Computed values

compound & system & method & remark & result \\
\hline
Ir(111), with a quarter layer of O in fcc hollows (2×2) & Br atom (in Br3Ti; bonded to Ti, and to Ir of the surface; one of 2 alike) of reacted TiBr4 (split into Br3Ti (on Ir and O) and Br (on Ir)), coverage 0.98 per nm² & r2SCAN ΔSCF on r2SCAN+rVV10 geometries & its lab check passed, but had no case like this; other products may be lower & E_B(Br 3d5/2) (E_F = 0, calibrated to one experimental line) 68.14 eV \\
Si(111) surface with each topmost Si atom capped by one OH & Br atom (no bond to the surface; accepting 3 H bonds from O) of reacted HBr (split into Br (with no bond to the surface) and H (on O)), adsorbate coverage of 0.87 per nm² & PBEsol ΔSCF on r2SCAN+rVV10 geometries & its lab check passed, but had no case like this; an idealized termination; other products may be lower & Br 3d5/2 BE (vs. E_vac of the adsorbate-free surface, one-point calibration to experiment) 72.96 eV \\
bare TiN (100) substrate & Br atom (in Br3Si; bonded to Si, and to Ti of the surface; one of 2 alike) of reacted SiBr4 (split into Br3Si (on Ti) and Br (on Ti)), adsorbate coverage of 0.86 per nm² & RPBE ΔSCF on r2SCAN+rVV10 geometries & its lab check passed, but had no case like this; other products may be lower & E_B(Br 3d5/2) (E_F = 0, calibrated to one experimental line) 69.86 eV \\
bare Pt(111) surface & Br atom (bonded to 3 Pt of the surface) of reacted HBr (split into Br (on Pt) and H (on Pt)), adsorbate coverage of 0.94 per nm² & RPBE ΔSCF on r2SCAN+rVV10 geometries & other products may be lower & E_B(Br 3d5/2) (E_F = 0, calibrated to one experimental line) 69.07 eV \\
bare C54-TiSi2(001) & Br atom (bonded to Ti of the surface; one of 2 alike) of reacted Br2 (split into 2 × Br (on Ti)), coverage 0.64 per nm² & PBEsol ΔSCF on r2SCAN+rVV10 geometries & its lab check passed, but had no case like this; the thin slab distorts; the surface is metastable, as it has a lower form; other products may be lower & E_B(Br 3d5/2) (E_F = 0, calibrated to one experimental line) 68.52 eV \\
chlorinated rutile TiO2(110), with 2.6 terminal Cl and 2.6 bridging Cl per nm² & Br atom (bonded to Ti of the surface; accepting an H bond from O) of reacted HBr (split into Br (on Ti) and H (on O)), adsorbate coverage of 0.87 per nm² & PBEsol ΔSCF on r2SCAN+rVV10 geometries & its lab check passed, but had no case like this; other products may be lower & Br 3d5/2 BE (vs. E_vac of the adsorbate-free surface, one-point calibration to experiment) 74.40 eV \\